Simulation summary

| crystal | space group | system | functional | remark | surface energy [J/m²] |
|---|---|---|---|---|---|
| Nb5VW4 | P4/mmm | (101) surface, 6.3 Å film | r2SCAN meta-GGA | - | 3.34 |
| FeCoNi | Pnma | (001) surface, 7.4 Å film | PET-OMat-S (machine-learned potential) | - | 2.40 |
| intermetallic Mg6MnGa2(10-10) | P-62m, No. 189 | film thickness 6.9 Å | vdW-DF-cx | not the ground state; doubtful: it includes the strain energy of another functional's geometry | 0.90 |
| titanium copper silicide (Ti4CuSi4) | C2/m, No. 12 | (0 1 0) facet, film thickness 5.4 Å | HSE06 hybrid DFT | doubtful: it includes the strain energy of another functional's geometry | 2.56 |
| Pt2Au | P-3m1 | (0001) surface, 20.9 Å film | r²SCAN+SOC | - | 1.51 |
| zirconium titanium chromium nitride (Zr2Ti2CrN5) | I4mm, No. 107 | (1 1 0) facet, film thickness 4.4 Å | HSE06 hybrid DFT | not the ground state; doubtful: it includes the strain energy of another functional's geometry | 1.29 |
| strontium lanthanum silver selenide (SrLaAgSe3) | P2_1/m, No. 11 | (0 0 1) facet, film thickness 9.7 Å | SevenNet-0 (machine-learned potential) | - | 0.37 |
| intermetallic IrRhZnAl(1 1 0) | F-43m, No. 216 | film thickness 10.5 Å | optB88-vdW | - | 2.09 |